r²SCAN+U predicts that orthorhombic VTiO4 (C2221, #20) has a volume of 11.2 Å³ per atom. r²SCAN+rVV10 gives rhombohedral Nb4SnBa6O18 (R-3m, #166) a volume of 14.2 Å³ per atom. DFT (r2SCAN) predicts that cubic BiLa (Fm-3m, #225) (spin polarization neglected) has a volume of 37.0 Å³ per atom. r²SCAN+rVV10 gives tetragonal SnZn2S4 (I-42m, #121) a volume of 22.0 Å³ per atom. DFT (r2SCAN) gives monoclinic Tb2C2Te (C2/c, #15) a volume of 20.3 Å³ per atom. HSEsol gives tetragonal BeMgTe2 (I-42d, #122) a volume of 26.9 Å³ per atom. DFT (r2SCAN) predicts that Fe4Zn (Fmmm) has a volume of 12.1 Å³ per atom. r²SCAN+rVV10 predicts that orthorhombic Ba4P2O (Cmce, #64) has a volume of 31.4 Å³ per atom.